crystal & system & functional & remark & shift caused by doping in the lowest of the levels split from the top of the valence band [eV] & lowest-sublevel spectral weight of the split valence band edge E$_{v}$ [%] & E$_{v}$(doped) − E$_{v}$(undoped) for the second-lowest sublevel of the split edge [eV] & weight of the second-lowest split VBM level in the spectral function [%] \\
\hline
AlP (F-43m) with Mg on 6.25% of the Al sites (1.5×10²¹ cm⁻³) & periodic array of neutral dopants, at the undoped r2SCAN lattice, no spin-orbit coupling & LAK on r²SCAN geometries & not checked against measurements & -0.503 & 10 & 0.129 & 89 \\